Task: estimate the DD-PBE0 on HSE06 geometries result for Ge_{Y}-Ge_{Y} in cubic yttrium sesquioxide [Ia-3] (charge -1, spin 1/2, on the Y site with 6 O at a mean 2.28 Å and the Y site with 6 O at a mean 2.28 Å, about C1 symmetry, nucleus: Ge with 3 O at 1.92 to 2.03 Å, part of the defect, 3.73 Å from the atom with the most spin) (remark: this charge is never the stable one; the isotropic part lacks core polarization).
Answer: ⁷³Ge isotropic HF parameter a -0.71 MHz and uniaxial part (A∥ − A_iso)/2 of the Ge-73 hyperfine tensor -0.10 MHz

Q: What does HSE06 on r²SCAN geometries give for an H atom (of a hydroxyl; nearest O at 0.971 and 2.35 Å; its O has In at 2.17 Å (which has 6 O), In at 2.21 Å (5 O), In at 2.38 Å (6 O)) at interstitial H (charge +1; as a hydroxyl; nearest metals In at 2.7 Å, In at 2.7 Å, In at 2.7 Å, In at 3.2 Å and In at 3.8 Å) in In2O3 with an amorphous structure (remark: such values missed their lab check, which had only other elements; a learned potential made the glass; the structure isn't a minimum in HSE06)?
A: The quadrupolar coupling C_Q(²H) is 0.288 MHz and the electric field gradient asymmetry parameter is 0.03.

Q: What does r²SCAN ΔSCF on r²SCAN+rVV10 geometries give for an F atom (in F4Mo; bonded to Mo, and to Hf of the surface) of reacted MoF6 (split into F4Mo (on Hf and O) and 2 × F (on Hf)) on clean monoclinic HfO2(001) slab (coverage 0.95 per nm²) (remark: not checked against measurements; the surface is metastable, as it has a lower form; other products may be lower)?
A: The ΔBE(F 1s) vs. F bonded to Mo in MoF6(g) is -1.74 eV, the initial-state component of the F 1s binding energy shift with respect to F bound to Mo in gaseous MoF6 is -0.65 eV and the final-state component ΔE_final of the F 1s shift from F bonded to Mo in MoF6 gas is -1.09 eV.

Task: estimate the PBEsol on rescaled r²SCAN geometries result for an additional N atom in a-TiN (in one cell, at the highest saddle of the easiest endless path, with nearby atoms N 1.72, Ti 1.92, Ti 2.04, Ti 2.14 Å away, without zero-point energy) (remark: not checked against measurements; exchange with the host's own atoms wasn't searched, and may be easier; for H in metallic glasses such barriers are mostly above the measured ones; a learned potential made the glass).
Answer: activation energy of permeability (per atom, from N2 gas) 0.73 eV